According to DFT-PBEsol, MgRh2Si (Fm-3m, #225) has an average volume per atom of 13.1 Å3/atom. According to DFT-r2SCAN, ZrTi2Co6Sn3 (Immm, #71) has a mass per unit volume of 8.622 g/cm^3, an average nearest-neighbor distance of 2.616 Å, a lattice parameter along the a axis of 4.331 Å, a b lattice parameter of 6.136 Å, a unit-cell edge length c of 13.00 Å and a mean Zr–neighbor distance (8 nearest neighbors) of 2.699 Å. At the PET-OMat-S+D3(BJ) (machine-learned potential) level, InSe3 (P1, #1) shows a B0 of 21 GPa. According to DFT-HSE06, HfZr3V4Ge4 (I4mm) has an average volume per atom of 16.6 Å3/atom. At the DD-r2SCANH level, MgSc2SnO6 (R3) (at 4 GPa) shows a calculated smallest valence-to-conduction band gap at the same k-point of 6.927 eV. At the WC level, CuF3 (R-3c) (-1.2% biaxial strain in the (10-10) plane) shows an energy difference ΔE with respect to the unstrained lattice of 1.102 meV atom⁻¹ and a mean in-plane normal stress in the tension-positive convention of -1.288 GPa. According to vdW-DF3-opt2, Ca2Li2SeTeF2 (P4mm) has a calculated smallest valence-to-conduction band gap at the same k-point of 2.374 eV. At the MACE-MPA-0 (machine-learned potential) level, SrGeSb2O8 (C2/m, #12) shows a heat of formation of -1.75 eV per atom. At the DFT-r2SCAN level, Cu2ZnGeTe4 (I-42m, #121) (-0.75% uniaxial strain along [100]) shows an energy difference ΔE with respect to the unstrained lattice of 0.219 meV atom⁻¹ and a uniaxial normal stress (compression negative) of -0.346 GPa. According to DFT-PBEsol, YWO4 (Cmmm, #65) has a heat of formation of -2.66 eV per atom. According to DD-PBE0, CsNO2 (Cm, #8) has a calculated bandgap of 7.42 eV. At the PBEsol+DMFT level, AuRhTe2 (R-3m, #166) shows a largest lasting magnetic moment of any d shell in the paramagnetic regime of 0.000 μB, a largest instantaneous d-shell moment m_inst of 1.120 μB and a quasiparticle mass enhancement of 1.030. According to rVV10, AgBS2 (C2/c, #15) (-3% biaxial strain in the (001) plane) (remark: without LO-TO splitting) has a top zone-centre optical mode of 782 cm⁻¹. According to DFT-PBEsol, Mn4Fe3Ni (Fmm2, #42) has a B0 of 309 GPa. According to N12, NbNiAl2 (Pmmn, #59) (on the lattice of NbNiCu2) has a near-Fermi-level density of states (DOS, window half-width ≈ 0.2 eV) of 0.689 states/eV per atom. According to r2SCAN+rVV10, Mg3PtZn3Ge2 (P-62m, #189) has a heat of formation of -0.32 eV per atom.